transition-state theory on optB88-vdW//r2SCAN+rVV10 (no better than guessing on published processes) run on clean Ru(0001) surface versus an a-HfO₂ surface with 6.7 OH groups per nm², initial uptake of (cyclopentadienyl)tris(dimethylamido)hafnium after the inhibitor C6H6 (100 Pa; a full layer wherever it stays), precursor partial pressure 10 Pa (remark: r2SCAN+rVV10 missed its lab check on sticking probabilities; first steps on ideal surfaces, not a film's selectivity; one patch of a glass that a learned potential made; this approach missed its lab check on selectivity; uptake on Ru(0001) is rough) finished: log10 of the uptake rate ratio of Ru(0001) to HfO₂ at 150 °C = -16.1